## OH-terminated α-cristobalite SiO2(101) with 4.9 single Si-OH groups per nm², band of the symmetric C-H stretch of CH3 bonded to O (one mode per cell) at the reacting site after the step O-H* + Hf(MeCp)2Me(OMe) → O-Hf(MeCp)2(OMe)* + CH4, A_cell = 1.6 nm²
PBEsol results
remark: such values missed their lab check in r2SCAN+rVV10; the product may have lower forms
harmonic vibrational frequency: 2923 1/cm

## Si, Ge_Si-B_Si, charge -1, C3v symmetry, local vibrational mode: the highest of 2, 2-fold degenerate
PBEsol at r²SCAN's lattice results
ω_harm (64-site cell, 1 k-point): 635 1/cm